First-principles data

diamond cubic silicon in Fd3̄m, Sb substitutional complexed with an interstitial N atom, charge +1, spin 1/2, about Cs symmetry, nucleus: Si with 4 Si at 2.36 to 2.37 Å, 9.54 Å from the atom with the most spin
functional: DFT-HSE06
remark: sensitive to the k-mesh; the isotropic part lacks core polarization
isotropic ²⁹Si hyperfine coupling a: -9.85 MHz
axial ²⁹Si hyperfine coupling b (A∥ = a + 2b): -1.16 MHz